Calculated properties

According to DFT (PBEsol), orthorhombic In3GaSb3As (Amm2) has a ρ of 5.636 g cm⁻³, a mean nearest-neighbor separation of 2.686 Å, a unit-cell edge length a of 4.455 Å, a b-axis length of 8.946 Å, a unit cell dimension c of 12.63 Å and a mean distance between the antimony site and the 4 closest atoms of 2.769 Å.
According to PBE+D3(BJ), orthorhombic AlB6As7 (Fmm2) has a ρ of 3.932 g cm⁻³, a mean nearest-neighbor separation of 1.973 Å, a unit-cell edge length a of 7.117 Å, a b-axis length of 24.49 Å, a unit cell dimension c of 5.973 Å and a mean radius of the first coordination shell around the arsenic site of 1.962 Å.